{"compound": "indium(III) selenide (110)", "space_group": "Cc", "method": "r²SCAN+rVV10", "remark": "may be polar", "surface energy γ [J m⁻²]": 0.6}
{"compound": "PdMg4Y (212)", "space_group": "Pmma", "method": "r2SCAN", "surface energy γ [J m⁻²]": 1.1}
{"compound": "MnAg2GeTe4 (112)", "space_group": "I-42m", "method": "r2SCAN", "remark": "may be polar", "surface energy γ [J m⁻²]": 0.3}
{"compound": "SnCa4S5 (110)", "space_group": "I4/mmm", "method": "r2SCAN", "surface energy γ [J m⁻²]": 0.4}
{"compound": "CuAl2-type NiTa2 (111)", "system": "no spin", "method": "r2SCAN", "surface energy γ [J m⁻²]": 3.0}
{"compound": "MoTa3 (110)", "space_group": "Immm", "method": "r2SCAN", "surface energy γ [J m⁻²]": 3.0}
{"compound": "HfWSi", "space_group": "Pnma", "system": "(101) surface", "method": "r2SCAN", "surface energy γ [J m⁻²]": 2.6}
{"compound": "cubic perovskite VSrO3 (110)", "method": "r2SCAN", "surface energy γ [J m⁻²]": 1.3}
{"compound": "RuY3O6 (21-31)", "space_group": "R-3", "method": "r2SCAN", "surface energy γ [J m⁻²]": 1.2}
{"compound": "Ga3Ni4Sc2 (10-14)", "space_group": "R-3m", "method": "r2SCAN", "surface energy γ [J m⁻²]": 1.5}
{"compound": "Ru4Cu3O12 (110)", "space_group": "Im-3", "method": "r2SCAN", "surface energy γ [J m⁻²]": 1.4}
{"compound": "Nb2ThCaO8 (22-1)", "space_group": "C2", "method": "r2SCAN", "surface energy γ [J m⁻²]": 1.1}